{"compound": "chalcopyrite CdGeP2", "space_group": "I-42d", "experimental value": "Debye temperature = 340 K (chalcopyrite)", "method": "PBEsol", "elastic modulus C44 [GPa]": 49.50, "VRH Poisson's ratio": 0.284, "longitudinal sound velocity vl (polycrystalline) [km s⁻¹]": 5.151, "isotropic aggregate VS [km s⁻¹]": 2.827, "ΘD (elastic) [K]": 334.0}
{"compound": "tetragonal ScNb2Mn3", "space_group": "P4/mmm", "method": "PET-OMat-S (machine-learned potential)", "elastic modulus C44 [GPa]": 45.12, "VRH Poisson's ratio": 0.313, "longitudinal sound velocity vl (polycrystalline) [km s⁻¹]": 5.596, "isotropic aggregate VS [km s⁻¹]": 2.917, "ΘD (elastic) [K]": 394.8}
{"compound": "trigonal In6P3BiSb2", "space_group": "P3m1", "method": "PET-OMat-S (machine-learned potential)", "elastic modulus C44 [GPa]": 16.65, "VRH Poisson's ratio": 0.305, "longitudinal sound velocity vl (polycrystalline) [km s⁻¹]": 3.529, "isotropic aggregate VS [km s⁻¹]": 1.868, "ΘD (elastic) [K]": 196.0}
{"compound": "MgBi2O6", "space_group": "P-31m", "method": "SevenNet-0 (machine-learned potential)", "elastic modulus C44 [GPa]": 39.18, "VRH Poisson's ratio": 0.299, "longitudinal sound velocity vl (polycrystalline) [km s⁻¹]": 4.380, "isotropic aggregate VS [km s⁻¹]": 2.345, "ΘD (elastic) [K]": 327.6}
{"compound": "In2Ga5P7", "space_group": "R3m", "method": "PET-OMAD-S (machine-learned potential)", "elastic modulus C44 [GPa]": 32.35, "VRH Poisson's ratio": 0.280, "empirical-model Hv [GPa]": 5.685, "longitudinal sound velocity vl (polycrystalline) [km s⁻¹]": 5.310, "isotropic aggregate VS [km s⁻¹]": 2.936, "ΘD (elastic) [K]": 349.8}
{"compound": "hexagonal HfZrAsP", "space_group": "P6_3mc", "method": "PET-OMat-S (machine-learned potential)", "elastic modulus C44 [GPa]": 119.9, "VRH Poisson's ratio": 0.250, "longitudinal sound velocity vl (polycrystalline) [km s⁻¹]": 5.422, "isotropic aggregate VS [km s⁻¹]": 3.132, "ΘD (elastic) [K]": 386.6}
{"compound": "trigonal AuCu2Sn", "space_group": "P3m1", "method": "PBEsol", "elastic modulus C44 [GPa]": -10.47, "free-carrier plasma energy averaged over all directions [eV]": 8.305, "unscreened plasma energy in the basal plane [eV]": 8.393, "ωp ∥ c [eV]": 8.123, "orientationally averaged ρλ figure of merit [10⁻¹⁶ Ω m²]": 8.248, "ρ0λ within the basal plane [10⁻¹⁶ Ω m²]": 7.994}
{"compound": "trigonal RuNi2Al3", "space_group": "P-3m1", "method": "SevenNet-l3i5 (machine-learned potential)", "elastic modulus C44 [GPa]": 41.81, "VRH Poisson's ratio": 0.375, "longitudinal sound velocity vl (polycrystalline) [km s⁻¹]": 6.086, "isotropic aggregate VS [km s⁻¹]": 2.720, "ΘD (elastic) [K]": 393.3}
{"compound": "rhombohedral In3Al2P4Bi", "space_group": "R3m", "method": "PET-MAD-S 1.6 (machine-learned potential)", "elastic modulus C44 [GPa]": 26.79, "VRH Poisson's ratio": 0.298, "longitudinal sound velocity vl (polycrystalline) [km s⁻¹]": 4.624, "isotropic aggregate VS [km s⁻¹]": 2.479, "ΘD (elastic) [K]": 278.9}
{"compound": "rhombohedral Hg7S6Se", "space_group": "R3m", "method": "PBEsol", "elastic modulus C44 [GPa]": 13.29, "VRH Poisson's ratio": 0.379, "longitudinal sound velocity vl (polycrystalline) [km s⁻¹]": 3.212, "isotropic aggregate VS [km s⁻¹]": 1.416, "ΘD (elastic) [K]": 161.0}
{"compound": "tetragonal FeAu2Cu", "space_group": "P4/mmm", "method": "PET-OMat-S (machine-learned potential)", "elastic modulus C44 [GPa]": 64.02, "VRH Poisson's ratio": 0.383, "longitudinal sound velocity vl (polycrystalline) [km s⁻¹]": 3.566, "isotropic aggregate VS [km s⁻¹]": 1.555, "ΘD (elastic) [K]": 211.7}
{"compound": "tetragonal Li2InBS4", "space_group": "I-4", "method": "PET-OMat-S (machine-learned potential)", "elastic modulus C44 [GPa]": 33.46, "VRH Poisson's ratio": 0.318, "longitudinal sound velocity vl (polycrystalline) [km s⁻¹]": 5.045, "isotropic aggregate VS [km s⁻¹]": 2.605, "ΘD (elastic) [K]": 324.8}